Ge(111), with one H on each top Ge atom, etch step (*Ge)3Ge(OH) + H2O(g) → (*Ge)2Ge(OH)2 + *GeH (H2O breaking the Ge-Ge back bond), 1.25 nm² cell
functional: r2SCAN+rVV10
remark: its k-points omit Γ, so the gap may be too wide
position of the slab's highest filled level prior to reaction, with the vacuum level set to zero: -4.75 eV
E<sub>LUMO</sub> (slab, before reaction, vs. vacuum): -3.27 eV

clean AlN(10-10), reaction PH3(g) → PH2* + H* (dissociative adsorption; PH2 goes to the Al atom and H to the N atom) at two bonded surface atoms (bare Al and bare N), 1.23 nm² cell
functional: r2SCAN+rVV10
remark: its k-points omit Γ, so the gap may be too wide
ε<sub>HOMO</sub> of the starting slab relative to the vacuum level: -5.83 eV
pre-reaction slab LUMO (vs. vacuum): -2.42 eV